Simulation summary

PBEsol on HSE06 geometries predicts that an O vacancy with added H (charge 0; spin moment 1 μB; 1.1 Å into the Si from the interface; nearest its centre are Si at 1.6 Å, H at 1.6 Å and Si at 1.7 Å) in a stack of model structure 2 for the SiO2-on-Si(001) system (remark: atoms' shifts narrowly missed their lab check; one small model of the interface; the passivant doesn't stay bonded at the defect) has a defect-induced O 1s core-level binding-energy shift without final-state effects, for an individual atom 4.4 Å from the defect centre of 0.00 eV, an initial-state Si 2p core-level shift (CLS) in binding energy due to the defect for a single atom at 4.5 Å from its centre (lower in value of 2 inequivalent sites there) of -0.06 eV, a defect-induced chemical shift of the silicon 2p binding energy (initial state, one atom, higher-valued of 2 environments at 4.5 Å from the defect centre) of 0.04 eV, a defect-induced Si 2p core-level binding-energy shift without final-state effects, for an individual atom 4.8 Å from the defect centre of -0.87 eV and a defect-induced O 1s core-level binding-energy shift without final-state effects, for an individual atom 4.8 Å from the defect centre of 0.01 eV.